Computed values

We ran r2SCAN+rVV10 on a surface Hf atom (bonded to 7 O, and to N of the adsorbate; 1.9 Å below the adsorbate-free surface's top heavy atom) beside reacted W(NtBu)2(NMe2)2 (turned into C12H31N4OW (with OH from the slab, on Hf and O)) on monoclinic HfO$_{2}$($\bar{1}$11) hydroxylated to 2.3 bridged and 2.3 terminal OH groups/nm² (at a coverage of 0.57/nm²) (remark: other products may be lower) and found that its shortest bond length Hf-O is 2.02 Å, its longest bond length Hf-O is 2.77 Å and its bond length Hf-N (to the adsorbate) is 2.43 Å.